DFT results

compound  space group  functional  result
ordered LaPtI0.25Br0.75  Cm, #8  rVV10  shear modulus (VRH average) 11.75 GPa; polycrystalline Young's modulus (Hill) 31.37 GPa; largest normal-mode wavenumber at the simulation cell's Brillouin-zone center 168.1 1/cm; mixing energy relative to LaPtI and LaPtBr in the P-3m1 structure 2.003 meV per atom; Voigt-Reuss-Hill Poisson ratio ν_VRH 0.335
Sr2CuSi  Amm2  MACE-MPA-0 (machine-learned potential)  shear modulus (VRH average) 18.19 GPa; polycrystalline Young's modulus (Hill) 45.82 GPa; Voigt-Reuss-Hill Poisson ratio ν_VRH 0.259; polycrystalline longitudinal sound velocity 3.817 km/s; transverse wave speed cT in a polycrystalline solid 2.176 km/s; elastic-constant Debye temperature TD 234.8 K
Al4BP5  R3m, #160  GFN1-xTB (tight binding)  shear modulus (VRH average) 38.10 GPa; polycrystalline Young's modulus (Hill) 98.85 GPa; stiffness matrix element C11 131.7 GPa; stiffness matrix element C12 61.26 GPa; stiffness matrix element C13 45.10 GPa; stiffness matrix element C33 165.1 GPa
Zr3TeSe2  R32  GGA-PBEsol  shear modulus (VRH average) 71.69 GPa; polycrystalline Young's modulus (Hill) 179.3 GPa; largest normal-mode wavenumber at the simulation cell's Brillouin-zone center 250.3 1/cm; mixing energy relative to ZrTe and ZrSe in the P-6m2 structure 47.84 meV per atom; Voigt-Reuss-Hill Poisson ratio ν_VRH 0.250; polycrystalline longitudinal sound velocity 5.376 km/s
HfMg6O8  Fm-3m, #225  GGA-PBEsol  shear modulus (VRH average) 93.56 GPa; polycrystalline Young's modulus (Hill) 226.7 GPa; stiffness matrix element C11 221.7 GPa; stiffness matrix element C12 85.54 GPa; stiffness matrix element C44 115.8 GPa
BeMg3N2O  P4/mmm, #123  PET-OMAD-S (machine-learned potential)  shear modulus (VRH average) 52.73 GPa; polycrystalline Young's modulus (Hill) 139.5 GPa; stiffness matrix element C11 264.1 GPa; stiffness matrix element C12 45.93 GPa; stiffness matrix element C13 63.93 GPa; stiffness matrix element C33 309.4 GPa
Ga3Cu2Y  P6/mmm, #191  PET-MAD-S 1.6 (machine-learned potential)  shear modulus (VRH average) 48.91 GPa; polycrystalline Young's modulus (Hill) 123.1 GPa; stiffness matrix element C11 137.0 GPa; stiffness matrix element C12 50.60 GPa; stiffness matrix element C13 50.26 GPa; stiffness matrix element C33 197.1 GPa
Mg4ZnO5  R-3m  rigid-ion Morse (force field)  shear modulus (VRH average) 103.0 GPa; polycrystalline Young's modulus (Hill) 257.8 GPa; stiffness matrix element C11 312.4 GPa; stiffness matrix element C12 104.8 GPa; stiffness matrix element C13 100.0 GPa; stiffness matrix element C33 317.4 GPa
ordered Cd0.25Zn0.25Hg0.5S0.25Te0.75  Amm2, #38  GGA-PBEsol  shear modulus (VRH average) 16.19 GPa; polycrystalline Young's modulus (Hill) 43.62 GPa; largest normal-mode wavenumber at the simulation cell's Brillouin-zone center 230.8 1/cm; mixing energy relative to CdHg3STe3 and CdZn3STe3 in the Amm2 structure 2.478 meV per atom; Voigt-Reuss-Hill Poisson ratio ν_VRH 0.347; polycrystalline longitudinal sound velocity 3.184 km/s
PbCaAgNaCl6  R3, #146  GGA-PBEsol  shear modulus (VRH average) 7.53 GPa; polycrystalline Young's modulus (Hill) 20.90 GPa; stiffness matrix element C11 41.60 GPa; stiffness matrix element C12 27.57 GPa; stiffness matrix element C13 26.12 GPa; stiffness matrix element C33 36.41 GPa
Sr2ZnAsSb  P21/m  GGA-PBEsol  shear modulus (VRH average) 17.13 GPa; polycrystalline Young's modulus (Hill) 43.92 GPa; largest normal-mode wavenumber at the simulation cell's Brillouin-zone center 265.5 1/cm; Voigt-Reuss-Hill Poisson ratio ν_VRH 0.282; polycrystalline longitudinal sound velocity 3.413 km/s; transverse wave speed cT in a polycrystalline solid 1.880 km/s
NaRbCsP  P63mc, #186  SevenNet-l3i5 (machine-learned potential)  shear modulus (VRH average) 8.08 GPa; polycrystalline Young's modulus (Hill) 20.46 GPa; largest normal-mode wavenumber at the simulation cell's Brillouin-zone center 176.0 1/cm; mixing energy relative to Rb2NaP and Cs2NaP in the P63/mmc structure 5.306 meV per atom; Voigt-Reuss-Hill Poisson ratio ν_VRH 0.266; polycrystalline longitudinal sound velocity 2.879 km/s
Sn4Cu2Ag  R-3m, #166  SevenNet-0 (machine-learned potential)  shear modulus (VRH average) 12.83 GPa; polycrystalline Young's modulus (Hill) 36.06 GPa; stiffness matrix element C11 78.29 GPa; stiffness matrix element C12 58.02 GPa; stiffness matrix element C13 54.54 GPa; stiffness matrix element C33 80.96 GPa
ordered In0.75Al0.25As0.75Sb0.25  R3m, #160  PET-MAD-S 1.6 (machine-learned potential)  shear modulus (VRH average) 24.57 GPa; polycrystalline Young's modulus (Hill) 64.04 GPa; stiffness matrix element C11 89.09 GPa; stiffness matrix element C12 37.10 GPa; stiffness matrix element C13 32.99 GPa; stiffness matrix element C33 104.7 GPa
CrTiSiC3  P3m1  HSE  shear modulus (VRH average) 41.09 GPa; polycrystalline Young's modulus (Hill) 115.0 GPa; stiffness matrix element C11 338.4 GPa; stiffness matrix element C12 125.2 GPa; stiffness matrix element C13 106.5 GPa; stiffness matrix element C33 350.9 GPa
Ti2AgNiAl2  P-6m2  PET-OMat-S (machine-learned potential)  shear modulus (VRH average) 50.09 GPa; polycrystalline Young's modulus (Hill) 132.0 GPa; stiffness matrix element C11 225.4 GPa; stiffness matrix element C12 92.34 GPa; stiffness matrix element C13 81.65 GPa; stiffness matrix element C33 148.4 GPa